We ran r2SCAN molecular dynamics on the recoil ejection of Si(OH) from the surface of Si(100)-(2×1), with one OH and one H on each dimer, and every OH on the same side of the row (kick along the outward normal to the group Si(OH) as a whole, which has 3 Si-Si bonds to the surface and whose Si lies 2.04 Å below the highest atom, 1.18 nm² cell at 0 K, one trajectory after a recoil of 8.674 eV) and found that its kinetic energy of Si(OH) along the surface normal at t = 8.67 fs is 7.68 eV, its kinetic energy of Si(OH) along the surface normal at t = 19.17 fs is 5.33 eV, its kinetic energy of Si(OH) along the surface normal at t = 29.67 fs is 3.53 eV, its kinetic energy of Si(OH) along the surface normal at t = 43.17 fs is 2.50 eV, its kinetic energy of Si(OH) along the surface normal at t = 59.67 fs is 1.93 eV and its kinetic energy of Si(OH) along the surface normal at t = 79.17 fs is 1.38 eV.